First-principles data

orthorhombic K<sub>2</sub>Au<sub>8</sub>Sn<sub>3</sub>Ge (No. 42) / PET-OMAD-S (machine-learned potential) (remark: doubtful: the cell and its end members may not have kept one structure) / mixing energy relative to KAu<sub>4</sub>Sn<sub>2</sub> and KAu<sub>4</sub>Ge<sub>2</sub> in the I4/mcm structure: 3.129 meV/atom